Calculated properties

crystal & system & theory & remark & result \\
\hline
bare C54-TiSi2(001) & surface Si atom (bonded to 2 Si and 2 Ti, and to C of the adsorbate; level with the adsorbate-free surface's top heavy atom; one of 2 alike) beside reacted CF (split into C (on Si and Ti) and F (on Ti)), coverage 0.64 per nm² & r2SCAN+rVV10 & the thin slab distorts; the surface is metastable, as it has a lower form; other products may be lower & shortest bond length Si-Si 2.44 Å; longest bond length Si-Si 2.53 Å; shortest bond length Si-Ti 2.49 Å; longest bond length Si-Ti 2.72 Å; bond length Si-C (to the adsorbate) 1.78 Å \\
Si(100)-(2×1), with one Br on each dimer atom & surface Si atom (bonded to 3 Si, and to C of the adsorbate; 2.0 Å below the adsorbate-free surface's top heavy atom) beside reacted GaMe3 (split into C2H6BrGa (with Br from the slab, with no bond to the surface) and CH3 (on Si)), coverage 0.85 per nm² & r2SCAN+rVV10 & other products may be lower & shortest bond length Si-Si 2.36 Å; longest bond length Si-Si 2.41 Å; bond length Si-C (to the adsorbate) 1.88 Å \\